DFT results

rev-vdW-DF2 predicts that the band of the antisymmetric N-H stretch of hydrogen-bonded NH2 bonded to Si (one mode per cell) at the reacting site after the step N-H* + MoF6 → N-MoF5* + HF on (0001)-oriented β-Si3N4 with 6.0 NH2 and 6.0 NH surface species per nm² (1.5 nm² supercell) (remark: not checked against measurements; the product may have lower forms) has an IIR per cell (E ⊥ surface) of 10 km/mol. DFT-PBEsol predicts that the band of the rock of GeH3 bonded to Si (mixed with the motion of the slab's own bonds; 4 modes per cell) at the reacting site after the step Ge2H6(g) → GeH3* + GeH3* (at the two atoms of one dimer (bare Si and bare Si)) on Si (001) (2×1 phase, H-capped elsewhere) (2.4 nm² supercell) (remark: not checked against measurements; the product may have lower forms) has an IIR per cell (E ⊥ surface) of 0.6 km/mol. DFT-PBEsol gives the band of the O-H stretch of weakly hydrogen-bonded OH bonded to Si (the lower in wavenumber of 2 such; one mode per cell) at the reacting site after the step Hf-O-H* + ZrCl4 → Hf-O-ZrCl3* + HCl (earlier: HfCl4 binds at O-H and loses Cl as HCl, then H2O replaces the grafted group's Cl with OH, releasing HCl (three times)) on OH-terminated α-cristobalite SiO2(101) with 4.9 single Si-OH groups per nm² (1.6 nm² supercell) (remark: not checked against measurements; the product may have lower forms) an IIR per cell (E ⊥ surface) of 340 km/mol. DFT-PBEsol gives the band of the antisymmetric Hf-O stretch of O bonded to three Hf (mixed with the skeletal bend at Hf bonded to Br and six O; one mode per cell) at the reacting site after the step O-H* + HfBr4 → O-HfBr3* + HBr on hydroxylated m-HfO2(-111) surface (OH coverage: 2.3 nm⁻² terminal, 2.3 nm⁻² bridging) (1.3 nm² supercell) (remark: not checked against measurements; the product may have lower forms) an IIR per cell (E ⊥ surface) of 87 km/mol. r²SCAN+rVV10 predicts that the band of the Hf-O stretch of O bonded to two Al and Hf (mixed with the skeletal bend at Al bonded to six O; Al-O stretch of O bonded to two Al and Hf; one mode per cell) at the reacting site after the step O-HfCl3* + H2O → O-HfCl2(OH)* + HCl (earlier: HfCl4 binds at O-H and loses Cl as HCl) on hydroxylated α-Al2O3(0001) surface with 15.3 bridging OH groups per nm² (1.4 nm² supercell) (remark: not checked against measurements; the product may have lower forms) has an IIR per cell (E ⊥ surface) of 100 km/mol.